Simulation summary

tetragonal (P42/nmc) ZrO2 with La on 6.25% of the cation sites, Gd on 6.25% of the cation sites and compensating vacancies on 3.12% of the O sites, stress-free, one quasi-random Zr28La2Gd2O62 cell | DFT-LDA (remark: not checked against measurements) | shortest edge of the pseudocubic cell 5.092 Å | middle edge of the pseudocubic cell 5.094 Å | longest edge of the pseudocubic cell 5.122 Å
monoclinic Hf<sub>0.5</sub>Zr<sub>0.5</sub>O<sub>2</sub>, space group P21/c, with Ti substituted on 6.25% of the cation sublattice, epitaxial constraint: polar phase (001), biaxial strain -1%, orientation of lowest energy for this phase, 1 SQS, Hf<sub>15</sub>Zr<sub>15</sub>Ti<sub>2</sub>O<sub>64</sub> | r2SCAN+rVV10 (remark: not checked against measurements) | shortest edge of the pseudocubic cell 4.968 Å | middle edge of the pseudocubic cell 5.190 Å | longest edge of the pseudocubic cell 5.284 Å
(Y, Nb):ZrO<sub>2</sub>, antipolar orthorhombic Pbca, Y/(all cations) = 6.25%, Nb/(all cations) = 6.25%, epitaxial constraint: polar phase (001), biaxial strain -2%, orientation of lowest energy for this phase, 1 SQS, Zr<sub>28</sub>Y<sub>2</sub>Nb<sub>2</sub>O<sub>64</sub> | DFT (PBEsol) (remark: not checked against measurements) | shortest edge of the pseudocubic cell 4.957 Å | middle edge of the pseudocubic cell 5.156 Å | longest edge of the pseudocubic cell 5.256 Å
defective monoclinic HfO<sub>2</sub> (P21/c) containing non-charge-compensated O vacancies, 1.56% of O sites, Hf<sub>32</sub>O<sub>63</sub> supercell in its lowest-energy orientation, clamped to the 0% biaxially strained (111) plane of the polar phase | r2SCAN+rVV10 (remark: not checked against measurements; the monoclinic phase is strongly distorted) | shortest edge of the pseudocubic cell 5.045 Å | middle edge of the pseudocubic cell 5.163 Å | longest edge of the pseudocubic cell 5.382 Å
antipolar o-Hf<sub>0.5</sub>Zr<sub>0.5</sub>O<sub>2</sub> (Pbca) doped with 3.12 cat.% Ga and with F on 1.56% of the anion sites, relaxed lattice parameters and positions (zero stress), one Zr<sub>16</sub>Hf<sub>15</sub>GaO<sub>63</sub>F SQS, no configurational averaging | DFT-LDA (remark: not checked against measurements) | shortest edge of the pseudocubic cell 4.964 Å | middle edge of the pseudocubic cell 5.012 Å | longest edge of the pseudocubic cell 5.190 Å
Hf<sub>0.5</sub>Zr<sub>0.5</sub>O<sub>2</sub> in the tetragonal P42/nmc structure with Bi replacing 18.8% of the cations, charge-balanced by vacancies on 4.69% of the O sites, relaxed lattice parameters and positions (zero stress), one Hf<sub>13</sub>Zr<sub>13</sub>Bi<sub>6</sub>O<sub>61</sub> SQS, no configurational averaging | DFT (PBEsol) (remark: not checked against measurements; the tetragonal cell is distorted, and is tetragonal only on average) | shortest edge of the pseudocubic cell 5.161 Å | middle edge of the pseudocubic cell 5.166 Å | longest edge of the pseudocubic cell 5.191 Å
Pbca Hf<sub>0.5</sub>Zr<sub>0.5</sub>O<sub>2</sub> doped with 6.25% Y on the cation sublattice, with 1.56% charge-compensating plus 1.56% uncompensated vacancies on the O sublattice, relaxed lattice parameters and positions (zero stress), one Hf<sub>15</sub>Zr<sub>15</sub>Y<sub>2</sub>O<sub>62</sub> SQS, no configurational averaging | r2SCAN+rVV10 (remark: not checked against measurements) | shortest edge of the pseudocubic cell 5.029 Å | middle edge of the pseudocubic cell 5.081 Å | longest edge of the pseudocubic cell 5.251 Å
monoclinic Hf<sub>0.5</sub>Zr<sub>0.5</sub>O<sub>2</sub>, space group P21/c, with Ce substituted on 6.25% of the cation sublattice, epitaxial constraint: polar phase (001), biaxial strain -3%, orientation of lowest energy for this phase, 1 SQS, Hf<sub>15</sub>Zr<sub>15</sub>Ce<sub>2</sub>O<sub>64</sub> | r2SCAN+rVV10 (remark: not checked against measurements) | shortest edge of the pseudocubic cell 4.915 Å | middle edge of the pseudocubic cell 5.112 Å | longest edge of the pseudocubic cell 5.420 Å
O-deficient, La-doped monoclinic ZrO<sub>2</sub> (P21/c), 6.25% of cation sites holding La and 1.56% of O sites empty for charge neutrality, relaxed lattice parameters and positions (zero stress), one Zr<sub>30</sub>La<sub>2</sub>O<sub>63</sub> SQS, no configurational averaging | HSE06 hybrid DFT (remark: not checked against measurements) | shortest edge of the pseudocubic cell 5.177 Å | middle edge of the pseudocubic cell 5.237 Å | longest edge of the pseudocubic cell 5.347 Å
Hf<sub>0.5</sub>Zr<sub>0.5</sub>O<sub>2</sub> in the tetragonal P42/nmc structure with Sc replacing 6.25% of the cations, charge-balanced by vacancies on 1.56% of the O sites, epitaxial constraint: polar phase (001), biaxial strain 0%, orientation of lowest energy for this phase, 1 SQS, Hf<sub>15</sub>Zr<sub>15</sub>Sc<sub>2</sub>O<sub>63</sub> | DFT-LDA (remark: not checked against measurements) | shortest edge of the pseudocubic cell 4.996 Å | middle edge of the pseudocubic cell 5.006 Å | longest edge of the pseudocubic cell 5.187 Å
monoclinic (P21/c) HfO2 with La on 6.25% of the cation sites and compensating vacancies on 1.56% of the O sites, clamped to the polar phase's (001) plane at -1% biaxial strain, in its own lowest orientation, one quasi-random Hf30La2O63 cell | DFT-LDA (remark: not checked against measurements) | shortest edge of the pseudocubic cell 4.953 Å | middle edge of the pseudocubic cell 5.159 Å | longest edge of the pseudocubic cell 5.260 Å
tetragonal (P42/nmc) ZrO2 with Sr on 3.12% of the cation sites and compensating vacancies on 1.56% of the O sites, clamped to the polar phase's (111) plane at +1% biaxial strain, in its own lowest orientation, one quasi-random Zr31SrO63 cell | r2SCAN+rVV10 (remark: not checked against measurements) | shortest edge of the pseudocubic cell 5.118 Å | middle edge of the pseudocubic cell 5.122 Å | longest edge of the pseudocubic cell 5.228 Å